{"formula": "AgTi3", "sg": "P4/nmm", "xc": "PBEsol", "calculated band gap [eV]": 0.0}
{"formula": "ZnCuNiRh", "sg": "F-43m", "xc": "HSE06", "calculated band gap [eV]": 0.0}
{"formula": "WMoRu5Ir", "sg": "Amm2", "xc": "HISS", "calculated band gap [eV]": 0.0}
{"formula": "MnIr2Te6", "case": "thin (010)-oriented layer, thickness ≈ 8 Å, indices referred to the ordered cell, Rh substituted for the outermost Ir", "xc": "r2SCAN", "calculated band gap [eV]": 0.0}
{"formula": "Co2IrHf2", "case": "thin (100)-oriented layer, thickness ≈ 10 Å, indices referred to the ordered cell, Ni substituted for the outermost Co", "xc": "HSEsol", "calculated band gap [eV]": 0.0}
{"formula": "SiGe3S4", "sg": "Cm", "xc": "HSE06+D3(BJ)", "calculated band gap [eV]": 0.6}
{"formula": "Ca3Mg3In2Ga", "sg": "P-62m", "case": "(10-10) surface, 20.6 Å film", "xc": "HSE12", "calculated band gap [eV]": 0.0}
{"formula": "AgAu4Mn", "sg": "P4/mmm", "case": "(101) slab, thickness t = 6.3 Å", "xc": "r²SCAN+rVV10", "remark": "not the ground state", "calculated band gap [eV]": 0.0}
{"formula": "KCs2I3", "sg": "P-3m1", "case": "(11-20) slab, thickness t = 10.5 Å", "xc": "HSE12s", "calculated band gap [eV]": 4.4}
{"formula": "Co2HfSc", "sg": "P4/mmm", "xc": "HSE06", "calculated band gap [eV]": 0.0}
{"formula": "BiIrBa2O6", "sg": "P-1", "xc": "HSEsol", "remark": "doubtful", "calculated band gap [eV]": 0.9}
{"formula": "Fe9Se2S6", "sg": "I4/mmm", "xc": "SOGGA", "calculated band gap [eV]": 0.0}
{"formula": "ZnNi4Sc5", "sg": "P4/mmm", "case": "(110) slab, thickness t = 8.9 Å", "xc": "HSE06", "calculated band gap [eV]": 0.0}
{"formula": "BaHBr2", "sg": "Pm", "xc": "HSE06", "calculated band gap [eV]": 5.8}
{"formula": "CuNi2TeS5", "sg": "Cm", "xc": "r²SCAN+D3(BJ)", "calculated band gap [eV]": 0.0}
{"formula": "AlGaSrSe4", "sg": "P4/nbm", "case": "(100) slab, thickness t = 7.7 Å", "xc": "r2SCAN", "calculated band gap [eV]": 2.9}